| formula | space group | case | method | remark | result |
|---|---|---|---|---|---|
| HfMn2 | P63/mmc | +1% biaxial strain in the (11-20) plane | LDA | - | density of states within about 0.4 eV of the Fermi level 1.279 states/eV per atom; energy relative to the unstrained cell 1.947 meV/atom; mean in-plane stress, positive in tension 2.346 GPa |
| hexagonal niobium tungsten molybdenum selenide (NbWMo₂Se₈) | P6̄m2 | uniaxially strained by +1.5% along [11̄00] | GFN1-xTB (tight binding) | doubtful: it relaxed to a cell whose proportions differ from the given one's by over 8% | density of states within about 0.4 eV of the Fermi level 0.334 states/eV per atom; energy relative to the unstrained cell 1.681 meV/atom; uniaxial stress, positive in tension 1.790 GPa |
| W2MoNbSe8 | P3m1 | at 4 GPa | r²SCAN+rVV10 | - | density of states within about 0.4 eV of the Fermi level 0.202 states/eV per atom |
| stage-1 RbC₈ | - | +2.4% axial strain along [010] at fixed cross-section | r2SCAN | doubtful | density of states within about 0.4 eV of the Fermi level 0.179 states/eV per atom; energy relative to the unstrained cell 13.41 meV/atom |
| trigonal W₃TaS₄Se₄ | P3m1 | under +3.6% shear between [11̄00] and [112̄0] | GFN1-xTB (tight binding) | - | density of states within about 0.4 eV of the Fermi level 0.288 states/eV per atom; energy relative to the unstrained cell 5.194 meV/atom; shear stress 2.624 GPa |
| orthorhombic NbTaV₄Ti₂Si₈ | Amm2 | uniaxially strained by -1.6% along [100] | PBEsol | - | density of states within about 0.4 eV of the Fermi level 0.621 states/eV per atom; energy relative to the unstrained cell 1.062 meV/atom; uniaxial stress, positive in tension -0.894 GPa |
| monoclinic SnGeSe₄ | C2/m | ordered P3̄m1 structure | PBE+D3(BJ) | doubtful | density of states within about 0.4 eV of the Fermi level 0.242 states/eV per atom |
| monoclinic Ni₈GeSi₇ | Pm | +1.5% (100) biaxial strain | r2SCAN | - | density of states within about 0.4 eV of the Fermi level 0.285 states/eV per atom; energy relative to the unstrained cell 4.104 meV/atom; mean in-plane stress, positive in tension 3.087 GPa |
| simple cubic Si | - | - | PBEsol | - | density of states within about 0.4 eV of the Fermi level 0.434 states/eV per atom; highest zone-centre vibration of the computed cell 265.0 cm⁻¹ |
| orthorhombic ruthenium molybdenum silicide (RuMo₃Si₈) | Cmmm | +2% axial strain along [010] at fixed cross-section | r2SCAN | - | density of states within about 0.4 eV of the Fermi level 0.325 states/eV per atom |
| orthorhombic tantalum niobium tungsten selenide (TaNbW₂Se₈) | Pmm2 | -2.4% (010) biaxial strain | r²SCAN+D3(BJ) | - | density of states within about 0.4 eV of the Fermi level 0.345 states/eV per atom; energy relative to the unstrained cell 18.42 meV/atom; mean in-plane stress, positive in tension -5.841 GPa |
| orthorhombic niobium tantalum oxide (Nb₃TaO₈) | C222 | - | r2SCAN | doubtful | density of states within about 0.4 eV of the Fermi level 0.186 states/eV per atom |